* CoPd2Pt (Cm): MACE-MPA-0 (machine-learned potential) G_Hill 72.65 GPa, Hill Young's modulus E_H 193.3 GPa, Poisson's ratio ν_H in the Hill approximation 0.330, aggregate compressional wave velocity V_P 4.641 km/s, aggregate shear-wave velocity V_S 2.337 km/s, θ_D from the mean sound velocity 319.4 K
* CuAu-type InGaP2: GFN1-xTB (tight binding) G_Hill 32.26 GPa, Hill Young's modulus E_H 84.23 GPa, C11 120.7 GPa, C12 38.39 GPa, C13 57.21 GPa, C33 102.8 GPa
* Ba2CrReO6 (Fm-3m): MACE-MPA-0 (machine-learned potential) G_Hill 65.15 GPa, Hill Young's modulus E_H 164.6 GPa, C11 178.7 GPa, C12 84.03 GPa, C44 80.71 GPa
* GeSi11 (C2): Tersoff (force field) G_Hill 52.54 GPa, Hill Young's modulus E_H 133.3 GPa, Poisson's ratio ν_H in the Hill approximation 0.268, empirical Vickers hardness estimate 7.934 GPa, aggregate compressional wave velocity V_P 7.972 km/s, aggregate shear-wave velocity V_S 4.487 km/s
* Al5P2As2Sb (I-4m2): PET-OMAD-S (machine-learned potential) G_Hill 34.86 GPa, Hill Young's modulus E_H 89.61 GPa, C11 119.8 GPa, C12 34.57 GPa, C13 53.75 GPa, C33 101.9 GPa
* CoPtPdNi (Cmmm): EAM (force field) G_Hill 54.06 GPa, Hill Young's modulus E_H 149.3 GPa
* cubic perovskite YAlO3 (Pm-3m): PBEsol G_Hill 147.4 GPa, Hill Young's modulus E_H 360.0 GPa, C11 403.3 GPa, C12 121.5 GPa, C44 151.9 GPa
* GaBP2 (P-4m2): MACE-MPA-0 (machine-learned potential) G_Hill 50.26 GPa, Hill Young's modulus E_H 128.4 GPa, C11 155.4 GPa, C12 39.05 GPa, C13 78.76 GPa, C33 179.7 GPa
* Ge5Sn7 (Cm): PET-MAD-S 1.6 (machine-learned potential) G_Hill 25.78 GPa, Hill Young's modulus E_H 65.67 GPa
* Mo3Mn3IrPt (Pm): PET-OMat-S (machine-learned potential) G_Hill 104.4 GPa, Hill Young's modulus E_H 273.5 GPa, Poisson's ratio ν_H in the Hill approximation 0.309, aggregate compressional wave velocity V_P 5.442 km/s, aggregate shear-wave velocity V_S 2.859 km/s, θ_D from the mean sound velocity 398.3 K
* Zr2PtNi (P4/mmm): PET-OMat-S (machine-learned potential) G_Hill 14.97 GPa, Hill Young's modulus E_H 43.41 GPa, C11 152.4 GPa, C12 138.2 GPa, C13 143.2 GPa, C33 155.3 GPa
* YInN2 (P4/mmm): r2SCAN G_Hill 111.5 GPa, Hill Young's modulus E_H 274.1 GPa, C11 328.4 GPa, C12 73.67 GPa, C13 103.6 GPa, C33 302.0 GPa
* In3GaN4 (P-43m): PBE (remark: doubtful) G_Hill 57.72 GPa, Hill Young's modulus E_H 151.0 GPa, C11 174.7 GPa, C12 109.5 GPa, C44 84.58 GPa, Poisson's ratio ν_H in the Hill approximation 0.308
* Sr2PbTiO6 (P4mm): SevenNet-l3i5 (machine-learned potential) G_Hill 29.37 GPa, Hill Young's modulus E_H 75.29 GPa, relative total energy (P4/mmm phase taken as zero) -24.35 meV atom⁻¹, Poisson's ratio ν_H in the Hill approximation 0.282, aggregate compressional wave velocity V_P 4.082 km/s, aggregate shear-wave velocity V_S 2.250 km/s
* RhPt2Ni (P3m1): PET-OMat-S (machine-learned potential) G_Hill 52.97 GPa, Hill Young's modulus E_H 147.2 GPa, C11 353.5 GPa, C12 167.6 GPa, C13 158.8 GPa, C33 320.7 GPa
* LiAgCl2 (P4/mmm): PBE G_Hill 11.25 GPa, Hill Young's modulus E_H 30.60 GPa, C11 51.85 GPa, C12 29.20 GPa, C13 28.62 GPa
* CsCl-type thallium iodide: rev-vdW-DF2 G_Hill 9.52 GPa, Hill Young's modulus E_H 24.75 GPa, relative total energy (Cmcm phase taken as zero) 10.52 meV atom⁻¹, Poisson's ratio ν_H in the Hill approximation 0.300, aggregate compressional wave velocity V_P 2.123 km/s
* TiNiCuAl (P4mm): PET-OMat-S (machine-learned potential) G_Hill 31.01 GPa, Hill Young's modulus E_H 86.36 GPa, C11 136.7 GPa, C12 133.6 GPa, C13 126.0 GPa, C33 164.8 GPa
* CoRuNi2Si4 (Pm): MACE-MPA-0 (machine-learned potential) G_Hill 84.37 GPa, Hill Young's modulus E_H 216.9 GPa
* Ta2NbC2Si (I4mm): MACE-MPA-0 (machine-learned potential) G_Hill 85.77 GPa, Hill Young's modulus E_H 226.5 GPa, C11 366.9 GPa, C12 187.8 GPa, C13 131.6 GPa, C33 284.8 GPa
* Cs2MnCl6 (Fm-3m): PBEsol G_Hill 6.63 GPa, Hill Young's modulus E_H 16.84 GPa, C11 19.16 GPa, C12 8.73 GPa, C44 7.79 GPa, largest local spin magnetic moment μ_spin 2.833 μB
* TaWTi2Si4 (Pmm2): PET-OMat-S (machine-learned potential) G_Hill 46.56 GPa, Hill Young's modulus E_H 127.3 GPa
* YGa3 (Pm-3m), on the lattice of YAl3: PET-OMat-S (machine-learned potential) G_Hill 34.73 GPa, Hill Young's modulus E_H 88.40 GPa, C11 113.3 GPa, C12 40.48 GPa, C44 33.65 GPa, Poisson's ratio ν_H in the Hill approximation 0.273
* CoPtCu (I4mm): MACE-MPA-0 (machine-learned potential) G_Hill 78.11 GPa, Hill Young's modulus E_H 204.0 GPa, C11 309.4 GPa, C12 86.43 GPa, C13 142.8 GPa, C33 216.4 GPa
* Cs2AuSbCl6 (P4/mmm): PET-MAD-S 1.6 (machine-learned potential) G_Hill 10.01 GPa, Hill Young's modulus E_H 26.25 GPa, C11 62.14 GPa, C12 20.33 GPa, C13 11.40 GPa, C33 23.77 GPa
* CdMn5Se6 (C2/m): MACE-MPA-0 (machine-learned potential) (remark: not the ground state) G_Hill 20.74 GPa, Hill Young's modulus E_H 55.67 GPa
* Co5Pd3 (P-6m2): MACE-MPA-0 (machine-learned potential) G_Hill 68.18 GPa, Hill Young's modulus E_H 181.2 GPa, C11 292.7 GPa, C12 147.8 GPa, C13 100.7 GPa, C33 307.0 GPa
* Ga2TeS (R-3m): PET-OMAD-S (machine-learned potential) G_Hill 18.21 GPa, Hill Young's modulus E_H 49.65 GPa, C11 86.88 GPa, C12 51.27 GPa, C13 45.11 GPa, C33 87.44 GPa
* Cd2MnS2Se (P3m1): SevenNet-l3i5 (machine-learned potential) (remark: not the ground state) G_Hill 12.83 GPa, Hill Young's modulus E_H 35.63 GPa, C11 74.32 GPa, C12 45.55 GPa, C13 38.55 GPa, C33 85.05 GPa
* MgZnAl4O8 (F-43m): SevenNet-0 (machine-learned potential) G_Hill 88.80 GPa, Hill Young's modulus E_H 229.0 GPa, C11 254.4 GPa, C12 144.4 GPa, C44 122.4 GPa, Poisson's ratio ν_H in the Hill approximation 0.289
* GaN (gallium nitride) (R-3m): PBE G_Hill 86.85 GPa, Hill Young's modulus E_H 214.6 GPa, C11 279.1 GPa, C12 80.20 GPa, C13 29.76 GPa [measured: GaN (P63mc): shear modulus 118 GPa, Young's modulus 294 GPa]
* InBPAs (Pmm2): PET-OMAD-S (machine-learned potential) G_Hill 39.99 GPa, Hill Young's modulus E_H 104.4 GPa, Poisson's ratio ν_H in the Hill approximation 0.305, empirical Vickers hardness estimate 6.038 GPa, aggregate compressional wave velocity V_P 5.256 km/s, aggregate shear-wave velocity V_S 2.783 km/s